When orthorhombic Mn19Cr4B2C4 (Imm2) is calculated with DFT-PBE, the magnetic moment per atom is 0.34 μB per atom. We ran DFT-HSE06 on orthorhombic chromium tantalate (Cmmm) (-3% biaxial strain in the (001) plane, other dimensions held) and found that its magnetic moment per atom is 0.50 μB per atom.